DFT-PBEsol gives Li4 N6 Pb1 Sn1 Sr3 [Cm, no. 8] a mean electron effective mass of 0.22 electron masses.
DFT-r2SCAN predicts that Be1 Hg3 S2 Te2 [Cmm2, no. 35] has a formation energy of -0.31 eV per atom.
LDA+SOC predicts that F6 In1 Na1 Rb2 [Fm$\bar{3}$m, no. 225] has a formation energy of -2.94 eV per atom.
DFT (LDA) predicts that H3 I1 Si1 [Pmn2$_1$, no. 31] (under 1.5 GPa) has a lowest optical phonon at the zone centre (negative if imaginary) of 56.28 cm⁻¹.
N12 gives B2 Ga2 In3 N7 [R3m, no. 160] (remark: doubtful: the gap is so narrow that the bands may be crossed or inverted) a calculated smallest direct gap of 0.073 eV.
PET-OMat-S (machine-learned potential) predicts that TaNi5 [P-62m] has a shear modulus (Hill average) of 69.45 GPa, a Young's modulus (Hill average) of 187.9 GPa, an elastic constant C11 of 306.0 GPa, an elastic constant C12 of 194.8 GPa, an elastic constant C13 of 136.8 GPa and an elastic constant C33 of 364.4 GPa.
HSE12 predicts that Nb1 Ti1 Zn4 [F$\bar{4}$3m, no. 216] has a density of states within about 0.2 eV of the Fermi level of 0.581 states/eV per atom.
DFT-HSE06 predicts that Au1 Ca1 Ga1 La1 [F$\bar{4}$3m, no. 216] has a formation energy of -0.67 eV per atom.